compound; case; theory; remark; result
bare Ge(100) slab with p(2×2) dimer buckling; "surface Ge atom (bonded to 4 Ge, and to Al of the adsorbate; 1.8 Å below the adsorbate-free surface's top heavy atom) beside the adsorbed product of the step AlMe2(OiPr) → AlMe(OiPr)* + Me*, θ = 0.78 nm⁻²"; HSE06 ΔSCF on r2SCAN+rVV10 geometries; "its lab check passed, but had no case like this; a 3p hole stands in for the 3d one; the product may have lower forms"; "Ge 3d5/2 core-level binding energy (CLBE, from the surface's pre-adsorption vacuum level, aligned to one measured peak) 33.76 eV; Ge 3d5/2 binding energy shift relative to the substrate peak -0.07 eV"
α-cristobalite SiO2(101) with 4.9 single silanols per nm²; "Ge atom (in C10H28GeO2SbSi2; bonded to 2 O and Sb, and to O of the surface) of the adsorbed product of the step O-Ge(OEt)3* + Sb(SiMe3)3 → O-Ge(OEt)2(Sb(SiMe3)2)* + SiMe3(OEt) (earlier: Ge(OEt)4 binds at O-H and loses OEt as EtOH), coverage 0.61 per nm²"; HSE06 ΔSCF on r2SCAN+rVV10 geometries; "its lab check passed, but had no case like this; a 3p hole stands in for the 3d one; the product may have lower forms; less sure, as electrons probably drifted into a level that the hole pulls down"; Ge 3d5/2 core-level binding energy (CLBE, from the surface's pre-adsorption vacuum level, aligned to one measured peak) 37.06 eV
bare Si0.5Ge0.5(100) slab with surface dimers buckled in a p(2 × 2) pattern; "surface Ge atom (bonded to Si and 2 Ge, and to O of the adsorbate; 0.6 Å below the adsorbate-free surface's top heavy atom) beside intact adsorbed O3, θ = 0.82 nm⁻²"; HSE06 ΔSCF on r2SCAN+rVV10 geometries; "one random arrangement of the alloy; a 3p hole stands in for the 3d one; at best metastable, as a reacted form is lower"; "Ge 3d5/2 core-level binding energy (CLBE, from the surface's pre-adsorption vacuum level, aligned to one measured peak) 34.45 eV; Ge 3d5/2 binding energy shift relative to the substrate peak 0.51 eV"